Calculated properties

According to r²SCAN+rVV10, a (001) slab of InIO5 (No. 12) has a depth of the valence band maximum below the vacuum level in semilocal DFT of 8.65 eV and an E_vac − E_CBM (semilocal DFT) of 6.32 eV.
At the r²SCAN+rVV10 level, a (010) slab of thallium copper thorium selenide TlCuThSe3 (No. 63) shows a depth of the valence band maximum below the vacuum level in semilocal DFT of 4.59 eV and an E_vac − E_CBM (semilocal DFT) of 2.73 eV.
At the r²SCAN+rVV10 level, the (101) surface of AgAlSeS (I212121) shows a depth of the valence band maximum below the vacuum level in semilocal DFT of 6.10 eV and an E_vac − E_CBM (semilocal DFT) of 4.01 eV.
According to r²SCAN+rVV10, a (111) slab of half-Heusler HfPtGe (No. 216) has a depth of the valence band maximum below the vacuum level in semilocal DFT of 4.46 eV and an E_vac − E_CBM (semilocal DFT) of 3.17 eV.